Simulation summary

* cadmium(II) telluride (F-43m), 1/2[1-10](111) slip, on the shuffle plane, slip plane compressed equibiaxially by 2%: r2SCAN (remark: not checked against measurements) unstable stacking fault energy (also relaxed sideways) 371 mJ/m², fraction of the slip at the energy's maximum (also relaxed sideways) 0.5
* zinc telluride (F-43m), 1/6[11-2](111) slip, glide set, hole-doped to 2×10²⁰ h⁺/cm³: r2SCAN (remark: not checked against measurements) unstable stacking fault energy (relaxed only along the normal) 577 mJ/m², fraction of the slip at the energy's maximum (relaxed only along the normal) 0.5, greatest restoring stress (relaxed only along the normal) 7.77 GPa, fault energy after the whole slip (relaxed only along the normal) 21.7 mJ/m²
* BN (F-43m), slip by 1/2[1-10] on (111), in the shuffle set, under 2% tensile biaxial strain in the plane: r2SCAN (remark: not checked against measurements) unstable stacking fault energy (relaxed only along the normal) 7535 mJ/m², fraction of the slip at the energy's maximum (relaxed only along the normal) 0.5, greatest restoring stress (relaxed only along the normal) 94.30 GPa
* gallium mononitride (P6_3mc), 1/3[1-100](0001) slip, glide set, hole-doped to 10×10²⁰ h⁺/cm³: PBEsol on r²SCAN geometries (remark: not checked against measurements) unstable stacking fault energy (relaxed only along the normal) 1686 mJ/m², fault energy after the whole slip (relaxed only along the normal) 43.0 mJ/m²